Simulation summary

| compound | symmetry | theory | lowest zone-center optical phonon frequency (negative if imaginary) [1/cm] |
|---|---|---|---|
| Sr4SbTe2Cl | I4/mmm, no. 139 | PBEsol | 39.67 |
| ordered Hg0.25Zn0.75Te | Cm, no. 8 | PBEsol | 25.51 |
| Pd3Pt4Ir | I4/mmm, no. 139 | PBEsol | 83.34 |
| Al3GaInSb5 | Cm, no. 8 | PET-OMat-S+D3(BJ) (machine-learned potential) | 37.84 |
| SnMn2F6 | P-31m, no. 162 | PET-OMat-S (machine-learned potential) | 82.40 |
| GaCu3Au3 | P6_3/m, no. 176 | PET-OMat-S (machine-learned potential) | 49.06 |
| Ga2CuPdBa | P4/nmm, no. 129 | PBEsol | 64.98 |
| Bi4Sc5Te | I4/m, no. 87 | PET-MAD-S 1.6 (machine-learned potential) | 38.90 |
| MgHfZn2 | Fm-3m | PET-OMat-S (machine-learned potential) | 136.9 |
| ZrZn2Ge2 | Cmcm, no. 63 | PBEsol | 70.98 |
| Pd8Ga2Ge | Immm | PBEsol | 76.55 |
| CuMgNaF6 | P312, no. 149 | PBEsol | 126.5 |
| MoW2Ta | P4mm, no. 99 | EAM (force field) | 117.4 |
| Ca2CdAsSb | Cmc21 | PBEsol | 52.53 |
| InAl4AsSb4 | R3m | PBEsol | 29.75 |
| Ir8Ru | I4/mmm, no. 139 | PBEsol | 118.6 |
| Ga2In2AsSb3 | P3m1, no. 156 | MACE-MPA-0 (machine-learned potential) | 31.82 |
| Al3B2P4As | Cm, no. 8 | PET-MAD-S 1.6 (machine-learned potential) | 110.9 |
| In5NiRh4 | P4/mmm, no. 123 | MACE-MPA-0 (machine-learned potential) | 49.01 |
| BiSn2Ag | Cmcm, no. 63 | PET-OMat-S (machine-learned potential) | 19.11 |
| TlInF3 | I4/mmm | PBEsol | 23.50 |
| RuZr3O | Cmcm, no. 63 | PBEsol | 82.56 |
| ordered Ba2.5Ca0.5Mg2 | P4/mmm, no. 123 | PBEsol | 30.86 |
| ZrCu2Ga | Fm-3m | PBEsol | 140.0 |
| Hf5PtZn4 | P4/mmm | PET-OMat-S (machine-learned potential) | 43.93 |
| ScHf2Rh4Zn | R-3m | PBEsol | 83.42 |
| Pb2AcNaS4 | I4/mmm, no. 139 | PET-OMat-S (machine-learned potential) | -27.75 |
| CaNi2Ga2 | P4/nmm | PET-OMat-S (machine-learned potential) | 66.21 |
| Sr2Pt2GaAl | Ibam | PET-OMAD-S (machine-learned potential) | 50.51 |
| Y6BS5 | C2/m, no. 12 | SevenNet-l3i5 (machine-learned potential) | 104.5 |
| LaYNiCu | Amm2 | MACE-MPA-0 (machine-learned potential) | 81.67 |
| RuLa | P6_3/mmc, no. 194 | PET-MAD-S 1.6 (machine-learned potential) | -29.64 |